| crystal | case | theory | remark | result |
|---|---|---|---|---|
| HCO* on F-precovered Mo(110), 7.1 F nm⁻² | 1.12 nm² cell | rev-vdW-DF2 | this method missed its lab check on clean surfaces; the layer rearranges into a higher form than its reference, and a lower one may exist | reaction energy to form it from the gases CH4, H2O and H2 0.67 eV; adsorption energy penalty vs. the clean surface (positive = weaker binding) 0.48 eV |
| Ru(cyclo[CCHCHCHCHCH])(chd) adsorbed on Ru(10-15) | chd: 1,3-cyclohexadiene | RPBE//rev-vdW-DF2 | the same calculation in rev-vdW-DF2 missed its lab check | formation energy with Ru(s), CH4(g) and H2(g) as reference states 12.93 eV |
| Cl occupying the oxygen site in a-InGaZnO4 cooled from the melt at 270 K/ps | at an O site originally bonded to Ga at 1.83 Å, Zn at 2.02 Å, In at 2.14 Å, In at 2.21 Å, Fermi level at the conduction band minimum, against ½Cl2 and ½O2 | HISS | a learned potential made the glass; not checked against measurements; one site in one model | charged-state formation energy (q = +1) 3.63 eV |
| atomic H adsorbed on Rh(111) precovered with 7.0 Cl per nm² | 1.01 nm² cell | rev-vdW-DF2 | this method missed its lab check on clean surfaces | formation energy relative to H2(g) -0.24 eV; adsorption energy penalty vs. the clean surface (positive = weaker binding) 0.28 eV |